Compound	System	Method	Remark	Result
NH2 on C2H5-precovered Ru(10-15) (5.9 C2H5/nm²)	slab area 1.35 × 10⁻¹⁴ cm² per cell	rev-vdW-DF2	this method missed its lab check on clean surfaces; the layer has a lower arrangement that the search missed; the search may have missed a lower arrangement of the layer	formation energy relative to NH3(g) and H2(g) -0.67 eV; ΔE_ads relative to the clean surface (positive = weaker adsorption) 0.61 eV
OSiO adsorbed on the Mo(321) surface	-	RPBE//rev-vdW-DF2	the same calculation in rev-vdW-DF2 missed its lab check	formation energy E_f with respect to gaseous H2O, SiH4 and H2 -3.13 eV
interstitial oxygen in amorphous InGaZnO4 quenched at 270 K/ps	at a site where it rests at charge 0 as a peroxide ion, with O bonded to Zn at 1.91 Å, Ga at 2.05 Å, and O bonded to Ga at 1.98 Å, Zn at 1.99 Å, Fermi level at the conduction band minimum, against ½O2	r2SCAN meta-GGA	a learned potential made the glass; not checked against measurements, and a related check on crystals missed; one site in one model	charged-state formation energy (q = 0) 0.68 eV; charged-state formation energy (q = -2) -1.06 eV
NH2 adsorbed on Ir(111) precovered with 9.7 F per nm²	1.03 nm² cell	optB88-vdW//rev-vdW-DF2	the same calculation in rev-vdW-DF2 missed its lab check on clean surfaces	formation energy relative to NH3(g) and H2(g) -1.05 eV; ΔE_ads relative to the clean surface (positive = weaker adsorption) -0.58 eV